DFT results

r2SCAN on r2SCAN+rVV10 geometries gives a free-standing (110) film of 6 cation layers cut from rutile (P42/mnm) TiO2 (2×1 cell, bare, doped with 2 Ga for Ti and 1 O vacancy per 38 Å² cell, dopants in the outermost cation layer) (remark: the same calculation in r2SCAN+rVV10 missed its lab check) a Ga segregation energy relative to the film centre, negative when favourable of -0.274 eV per Ga.
r2SCAN+rVV10 predicts that a vacuum-separated ZrO2 (-111) slab containing 6 cation layers and constructed from the monoclinic structure (space group P21/c) (unpassivated, 44 Å² cell containing 2 Ga_Zr and 1 oxygen vacancy, dopants in the first cation layer at the surface) (remark: this method missed its lab check) has a Ga segregation energy relative to the film centre, negative when favourable of -0.745 eV per Ga.